Computed values

We ran r²SCAN molecular dynamics on one impact of a neutral 25 eV Kr atom on fluorinated monoclinic HfO2(-111), with 18.3 F per nm² (incident along the normal, aimed at a point 0.1 Å from the highest Hf atom, on a line that passes 0.54 Å from F 1.8 Å above the top and 0.10 Å from Hf at the top, slab at 0 K, depths below the host's highest atom, negative above it) (remark: one trajectory, not a mean) and found that its nearest-neighbor distance of the projectile at t = 91.4 fs is 2.55 Å, its nearest-neighbor distance of the projectile at t = 125.5 fs is 2.22 Å, its nearest-neighbor distance of the projectile at t = 156.8 fs is 2.74 Å, its nearest-neighbor distance of the projectile at t = 210.2 fs is 3.49 Å and its nearest-neighbor distance of the projectile at t = 237.2 fs is 3.74 Å.

We ran LAK ΔSCF on r²SCAN geometries on an O atom (neighbours Ga at 1.80 Å (which has 4 O), Ga at 1.98 Å (5 O), In at 2.29 Å (6 O); 2.59 Å from the defect) at an O vacancy holding one H (charge +1; as H on metal; the missing O was bonded to 1 In and 3 Ga; nearest metals Ga at 1.9 Å, Ga at 1.9 Å, Ga at 2.4 Å, In at 2.7 Å and Ga at 3.2 Å) in amorphous indium gallium oxide with an atomic In:Ga ratio of 1:2 (remark: not checked against measurements; a learned potential made the glass; without the cell's charged background, about 0.2 eV higher per unit of positive charge) and found that its O 1s core-level shift (CLS) from the mean O binding energy in the pristine film is 0.13 eV.

When the sulfur-zirconium pair ($\mathrm{S_{N}}$–$\mathrm{Zr_{Al}}$) in AlN (charge +1, spin 1/2, about Cs symmetry) is calculated with DD-PBE0 on HSE06 geometries, the N↑ − N↓ summed over all Al atoms is 0.17 electrons, the N↑ − N↓ summed over all N atoms is 0.18 electrons, the N↑ − N↓ summed over all S atoms is 0.07 electrons and the N↑ − N↓ summed over all Zr atoms is 0.58 electrons.

When W in place of Al at the Al$_3$Sc(111) / TaN(0001) (WC-type, Ta-terminated) coincidence interface (one solute atom per 0.87 nm², matched at 1:4 surface cells, rotated by 0°, TaN strained by -1.6% and -1.6%) is calculated with DFT-PBEsol (remark: the same calculation in r2SCAN missed its lab check; an idealized interface, with no sites tried inside the TaN; the conductor would break within itself first), the solute-induced change in the work of separation per solute atom in the Rice-Wang model, solute on the Al$_3$Sc side after fracture (negative = embrittling) is 0.10 eV.

When an O atom (in C3H11AlNO3; bonded to 2 O) of the adsorbed product of the step O-AlH2(NMe3)* + O3 → O-AlH(NMe3)(OOOH)* (earlier: AlH3(NMe3) binds at O-H and loses H as H2) on α-cristobalite SiO2(101) with 4.9 single silanols per nm² (coverage 0.61 per nm²) is calculated with PBEsol ΔSCF on r²SCAN+rVV10 geometries (remark: not checked against measurements; the product may have lower forms; less sure, as electrons probably drifted into a level that the hole pulls down), the O 1s core-level shift relative to O bonded to 2 O in gas-phase O$_3$ is -5.57 eV.

When an O atom (bonded to 4 Ga; 3.88 Å from the defect) at an O vacancy holding two H (charge 0; as two H on metals; the missing O was bonded to 3 Ga; nearest metals Ga at 1.8 Å, Ga at 2.1 Å, Ga at 2.2 Å, Ga at 3.1 Å and Zn at 3.4 Å) in amorphous gallium zinc oxide with an atomic Ga:Zn ratio of 5:1 is calculated with DFT (r2SCAN) (remark: not checked against measurements; a learned potential made the glass; with the core hole its sign may differ), the initial-state O 1s core-level binding energy shift relative to the O average in the defect-free film is 0.57 eV and the change in the atom's initial-state O 1s binding energy on introducing the defect is 0.14 eV.

We ran r²SCAN molecular dynamics on one impact of a neutral 25 eV Kr atom on Cu(111) without adsorbates (incident along the normal, aimed at a point 0.1 Å from the highest Cu atom, on a line that passes 0.10 Å from Cu at the top and 1.36 Å from Cu 2.1 Å below the top, slab at 0 K, depths below the host's highest atom, negative above it) (remark: one trajectory, not a mean) and found that its potential energy gain after 1.3 fs is -0.04 eV, its potential energy gain after 9.8 fs is -0.05 eV, its potential energy gain after 18.4 fs is 0.09 eV, its potential energy gain after 27.1 fs is 1.17 eV, its potential energy gain after 36.4 fs is 10.00 eV and its potential energy gain after 38.7 fs is 12.20 eV.

We ran PBEsol ΔSCF on r²SCAN+rVV10 geometries on a C atom (in C2H6Al; bonded to 3 H and Al, and to Zn of the surface) of reacted AlMe2Cl (split into C2H6Al (on F, O and Zn) and Cl (on Zn)) on wurtzite ZnO(10$\bar{1}$0) fluorinated to 11.9 F/nm² (coverage 0.75 per nm²) (remark: not checked against measurements; the surface is metastable, as it has a lower form; other products may be lower) and found that its C 1s core-level shift with respect to C bound to 3 H and Al in gaseous dimethylaluminum chloride is 0.20 eV.

When titanium-site cobalt in anatase O$_2$Ti (net spin 4 μB at charge -1 and 3 μB at charge -2) is calculated with DFT (r2SCAN) (remark: the host also self-traps holes; such values missed their lab check), the emission linewidth at 0 K for hole capture by the -2 charge state is 0.49 eV.

We ran r²SCAN+rVV10//rev-vdW-DF2 on CH3 adsorbed on Mo/Si-terminated tetragonal MoSi2(110) (remark: the same calculation in rev-vdW-DF2 missed its lab check on binding energies) and found that its free energy of adsorption with harmonic vibrational contributions at 200 °C and 10 Pa is -0.63 eV, its free energy of adsorption with harmonic vibrational contributions at 300 °C and 10 Pa is -0.38 eV and its free energy of adsorption with harmonic vibrational contributions at 400 °C and 10 Pa is -0.13 eV.

When the gas-phase formation of Ta(NH$_2$)$_4$Cl and HCl from Ta(NH$_2$)$_3$Cl$_2$ and NH$_3$ by protonolysis is calculated with transition-state theory with Eckart tunneling on ωB97M-V//ωB97X-D3(BJ) (remark: this method missed its lab check on rates), the log10 of the fraction of collisions leading to reaction at 100 °C (high-pressure limit) is -10.8, the log10 of the fraction of collisions leading to reaction at 200 °C (high-pressure limit) is -9.4, the log10 of the fraction of collisions leading to reaction at 300 °C (high-pressure limit) is -8.6 and the log10 of the fraction of collisions leading to reaction at 400 °C (high-pressure limit) is -7.9.

We ran binary-encounter-Bethe (BEB) theory on G0W0 levels//ωB97X-D3(BJ) on gaseous GeCpCl3 (name: trichloro(cyclopentadienyl)germane) (remark: not checked against measurements) and found that its k$_{ion}$ (Maxwellian electrons, k$_{BT}$ = 2 eV) is 5.7e-16 m³/s, its k$_{ion}$ (Maxwellian electrons, k$_{BT}$ = 3 eV) is 4.9e-15 m³/s, its k$_{ion}$ (Maxwellian electrons, k$_{BT}$ = 5 eV) is 3.3e-14 m³/s and its k$_{ion}$ (Maxwellian electrons, k$_{BT}$ = 10 eV) is 1.7e-13 m³/s.

We ran DFT-PBEsol on aluminum-site chromium in B3 AlP (charge +1, 2 unpaired electrons) and found that its interatomic separation r(Cr-P) for the 4 P atoms closest to Cr is 2.29 Å and its Cr–P bond-stretching force constant (4 nearest P neighbours) is 7.8 eV/Å².

When an N vacancy near the interface of SiO2 on Si3N4 (model 2) (6.3 Å into the amorphous Si3N4 from interface 2, at a site bonded to 3 Si, Fermi level at the VBM of amorphous Si3N4, against N2 molecules) is calculated with hybrid DFT (HSE06) (remark: one site in one model; its rebonding leaves an atom further out short of a bond; not checked against measurements), the ΔE$_f$, charge state +3 is -0.28 eV.

When a C atom (bonded to 3 H and O; one of 4 alike) of intact adsorbed Ti(OMe)4 on surface-hydroxylated (0001) α-Al$_2$O$_3$ (areal density of bridging OH = 15.3 nm⁻²) (coverage 0.73 per nm²) is calculated with r²SCAN ΔSCF on r²SCAN+rVV10 geometries (remark: not checked against measurements), the core-level C 1s binding-energy shift (relative to C bonded to 3 H and O in gaseous Ti(OMe)4) is -0.90 eV, the initial-state part of the C 1s shift (relative to C bonded to 3 H and O in gaseous Ti(OMe)4) is 0.01 eV and the final-state (screening) part of the C 1s shift (relative to C bonded to 3 H and O in gaseous Ti(OMe)4) is -0.91 eV.

We ran DFT-PBEsol on wz-GaN:Ca,Ge with 12.5% Ca and 12.5% Ge as percentages of all cation sites (stress-free, one quasi-random Ga36Ca6Ge6N48 cell) (remark: not checked against measurements) and found that its a is 3.251 Å and its lattice constant c is 5.250 Å.